We ran DFT (r2SCAN) on S on O's site next to interstitial F in monoclinic HfO2 (space group P21/c) (remark: S_O–F_i can rearrange into a lower defect; F_i can rearrange into a lower defect) and found that its E_b (positive if bound) for S_O^•• + F_i′ → (S_O–F_i)^• is 1.91 eV and its E_b (positive if bound) for S_O^× + F_i′ → (S_O–F_i)′ is 0.47 eV.